Simulation summary

Cu2O (Pn-3m), (111) surface, 5.0 Å film / GGA-PBE / surface energy 0.7 J/m²